Computed values

Si atom on the Ga site of a Ga dangling bond backed by three N, near the interface of SiO$_{2}$ on the polar faces of Al$_{0.25}$Ga$_{0.75}$N, in Al$_{0.25}$Ga$_{0.75}$N, 0.5 Å from the metal-polar Al$_{0.25}$Ga$_{0.75}$N(0001)/SiO$_{2}$ interface (no. 1) by HSE (remark: one site in one model; a metastable level; the carrier is trapped on other atoms nearby; this method missed its lab check) => Fermi level position above the Al$_{0.25}$Ga$_{0.75}$N VBM where the stable charge state changes between 0 and -1 3.63 eV